Calculated properties

gaseous SnOI (name: iodooxotin) was studied in binary-encounter-Bethe (BEB) theory on G0W0 levels//ωB97X-D3(BJ) (remark: not checked against measurements), where its total electron ionization cross section at 10 eV equals 0.0692 Å², its total electron ionization cross section at 12 eV equals 1.20 Å², its total electron ionization cross section at 15 eV equals 3.20 Å², its total electron ionization cross section at 20 eV equals 5.96 Å², its total electron ionization cross section at 30 eV equals 9.14 Å² and its total electron ionization cross section at 50 eV equals 11.0 Å².

Within binary-encounter-Bethe (BEB) theory on G0W0 levels//ωB97X-D3(BJ), gaseous BMeBr (name: bromo(methyl)boron) (remark: not checked against measurements) is found to have a total electron ionization cross section at 10 eV of 0.230 Å², a total electron ionization cross section at 12 eV of 0.592 Å², a total electron ionization cross section at 15 eV of 1.77 Å², a total electron ionization cross section at 20 eV of 4.14 Å², a total electron ionization cross section at 30 eV of 7.16 Å² and a total electron ionization cross section at 50 eV of 9.28 Å².

gaseous CoCl2(AsH3) (name: (arsine)dichlorocobalt) was studied in binary-encounter-Bethe (BEB) theory on G0W0 levels//ωB97X-D3(BJ) (remark: not checked against measurements), where its total electron ionization cross section at 10 eV equals 0.000787 Å², its total electron ionization cross section at 12 eV equals 0.491 Å², its total electron ionization cross section at 15 eV equals 2.36 Å², its total electron ionization cross section at 20 eV equals 5.67 Å², its total electron ionization cross section at 30 eV equals 10.1 Å² and its total electron ionization cross section at 50 eV equals 13.8 Å².

gaseous AsOI2 (name: diiodooxoarsenic) was studied in binary-encounter-Bethe (BEB) theory on G0W0 levels//ωB97X-D3(BJ) (remark: not checked against measurements), where its total electron ionization cross section at 10 eV equals 0.0430 Å², its total electron ionization cross section at 12 eV equals 1.33 Å², its total electron ionization cross section at 15 eV equals 4.02 Å², its total electron ionization cross section at 20 eV equals 7.84 Å², its total electron ionization cross section at 30 eV equals 12.5 Å² and its total electron ionization cross section at 50 eV equals 15.4 Å².

Within binary-encounter-Bethe (BEB) theory on Hartree-Fock orbitals with an ωB97M-V threshold, gaseous Mo(NH2)3 (name: triamidomolybdenum) (remark: not checked against measurements) is found to have a total electron ionization cross section at 10 eV of 0.241 Å².

gaseous CuH (name: copper monohydride) was studied in binary-encounter-Bethe (BEB) theory on G0W0 levels//ωB97X-D3(BJ) (remark: not checked against measurements), where its total electron ionization cross section at 10 eV equals 0.0656 Å², its total electron ionization cross section at 12 eV equals 0.367 Å², its total electron ionization cross section at 15 eV equals 0.951 Å², its total electron ionization cross section at 20 eV equals 1.76 Å², its total electron ionization cross section at 30 eV equals 2.82 Å² and its total electron ionization cross section at 50 eV equals 3.84 Å².

Within binary-encounter-Bethe (BEB) theory on G0W0 levels//ωB97X-D3(BJ), gaseous ScH(NMe2)2 (name: bis(dimethylamido)hydridoscandium) (remark: not checked against measurements) is found to have a total electron ionization cross section at 10 eV of 0.744 Å², a total electron ionization cross section at 12 eV of 2.04 Å², a total electron ionization cross section at 15 eV of 4.38 Å², a total electron ionization cross section at 20 eV of 9.30 Å², a total electron ionization cross section at 30 eV of 16.0 Å² and a total electron ionization cross section at 50 eV of 21.3 Å².

Within binary-encounter-Bethe (BEB) theory on Hartree-Fock orbitals with an ωB97M-V threshold, gaseous MoCl5(hmds) (name: (bis(trimethylsilyl)amido)pentachloromolybdenum) (remark: not checked against measurements) is found to have a total electron ionization cross section at 10 eV of 0.101 Å², a total electron ionization cross section at 12 eV of 0.866 Å², a total electron ionization cross section at 15 eV of 4.63 Å², a total electron ionization cross section at 20 eV of 14.8 Å², a total electron ionization cross section at 30 eV of 29.2 Å² and a total electron ionization cross section at 50 eV of 41.1 Å².

gaseous AlMe2(NH2) (name: amidodimethylaluminium) was studied in binary-encounter-Bethe (BEB) theory on Hartree-Fock orbitals with an ωB97M-V threshold (remark: not checked against measurements), where its total electron ionization cross section at 10 eV equals 0.0425 Å², its total electron ionization cross section at 12 eV equals 0.484 Å² and its total electron ionization cross section at 15 eV equals 1.61 Å².

Within binary-encounter-Bethe (BEB) theory on G0W0 levels//ωB97X-D3(BJ), gaseous triaz (name: the neutral radical of the 1,3-diisopropyltriazenido ligand) (remark: not checked against measurements) is found to have a total electron ionization cross section at 10 eV of 0.202 Å², a total electron ionization cross section at 12 eV of 0.734 Å², a total electron ionization cross section at 15 eV of 2.66 Å², a total electron ionization cross section at 20 eV of 7.67 Å², a total electron ionization cross section at 30 eV of 15.2 Å² and a total electron ionization cross section at 50 eV of 21.7 Å².

gaseous MgMe(OH) (name: hydroxo(methyl)magnesium) was studied in binary-encounter-Bethe (BEB) theory on G0W0 levels//ωB97X-D3(BJ) (remark: not checked against measurements), where its total electron ionization cross section at 10 eV equals 0.0339 Å², its total electron ionization cross section at 12 eV equals 0.553 Å², its total electron ionization cross section at 15 eV equals 1.70 Å², its total electron ionization cross section at 20 eV equals 3.69 Å², its total electron ionization cross section at 30 eV equals 6.24 Å² and its total electron ionization cross section at 50 eV equals 8.13 Å².

Within binary-encounter-Bethe (BEB) theory on G0W0 levels//ωB97X-D3(BJ), gaseous Co(CO)(NO)(PF3) (name: carbonyl(nitrosyl)(trifluorophosphine)cobalt) (remark: not checked against measurements; spin-contaminated) is found to have a total electron ionization cross section at 10 eV of 0.291 Å², a total electron ionization cross section at 12 eV of 0.840 Å², a total electron ionization cross section at 15 eV of 1.66 Å², a total electron ionization cross section at 20 eV of 3.83 Å², a total electron ionization cross section at 30 eV of 8.46 Å² and a total electron ionization cross section at 50 eV of 13.3 Å².

Within binary-encounter-Bethe (BEB) theory on G0W0 levels//ωB97X-D3(BJ), gaseous SiF3(OPh) (name: trifluoro(phenoxy)silane) (remark: not checked against measurements) is found to have a total electron ionization cross section at 10 eV of 0.154 Å², a total electron ionization cross section at 12 eV of 0.754 Å², a total electron ionization cross section at 15 eV of 2.04 Å², a total electron ionization cross section at 20 eV of 5.41 Å², a total electron ionization cross section at 30 eV of 11.6 Å² and a total electron ionization cross section at 50 eV of 17.6 Å².

Within binary-encounter-Bethe (BEB) theory on G0W0 levels//ωB97X-D3(BJ), gaseous MnEt(CO)5 (name: pentacarbonyl(ethyl)manganese) (remark: not checked against measurements) is found to have a total electron ionization cross section at 10 eV of 0.404 Å², a total electron ionization cross section at 12 eV of 1.09 Å², a total electron ionization cross section at 15 eV of 2.53 Å², a total electron ionization cross section at 20 eV of 6.94 Å², a total electron ionization cross section at 30 eV of 14.8 Å² and a total electron ionization cross section at 50 eV of 22.1 Å².

gaseous SiBr2I2 (name: dibromodiiodosilane) was studied in binary-encounter-Bethe (BEB) theory on G0W0 levels//ωB97X-D3(BJ) (remark: not checked against measurements), where its total electron ionization cross section at 10 eV equals 0.0204 Å², its total electron ionization cross section at 12 eV equals 1.67 Å², its total electron ionization cross section at 15 eV equals 5.73 Å², its total electron ionization cross section at 20 eV equals 11.5 Å², its total electron ionization cross section at 30 eV equals 18.2 Å² and its total electron ionization cross section at 50 eV equals 22.1 Å².

gaseous MoCl2Br2 (name: dibromodichloromolybdenum) was studied in binary-encounter-Bethe (BEB) theory on G0W0 levels//ωB97X-D3(BJ) (remark: not checked against measurements), where its total electron ionization cross section at 10 eV equals 0.137 Å², its total electron ionization cross section at 12 eV equals 0.700 Å², its total electron ionization cross section at 15 eV equals 3.69 Å², its total electron ionization cross section at 20 eV equals 8.87 Å², its total electron ionization cross section at 30 eV equals 15.1 Å² and its total electron ionization cross section at 50 eV equals 19.5 Å².